Computed values

crystal & space group & functional & remark & mixing energy relative to Sr4Bi2O and Sr4Sb2O in the I4/mmm structure [meV per atom] \\
\hline
Sr8Bi3SbO2 & Amm2 & PBEsol & doubtful: a reported test of magnetic order or of stability may not show what is said of it & -1.663 \\